DFT results

TiO2/SnO2 superlattice (rutile phase, (101) stacking), 1/1 cation-layer stacking, stress-free by LDA (remark: not checked against measurements) -> ΔE relative to 0.5 TiO2 (rutile) + 0.5 SnO2 (rutile) 132.9 meV per formula unit